DFT results

C₆H₆N₂O₂ (space group #33), 2 GPa
functional: r2SCAN+D3(BJ)-ATM
calculated smallest valence-to-conduction band gap at the same k-point: 2.889 eV